Calculated properties

N(CH₃)₃ overlayer on the Al/Cu-terminated η2-CuAl(001) surface, indexed with b < c < a, 1.23 nm² surface supercell
functional: RPBE//rev-vdW-DF2
remark: not checked against measurements
integral adsorption energy per adsorbate at 0.8 nm⁻² (negative if bound): -0.41 eV
integral adsorption energy per adsorbate at 1.6 nm⁻² (negative if bound): -0.32 eV
integral adsorption energy per adsorbate at 2.4 nm⁻² (negative if bound): -0.17 eV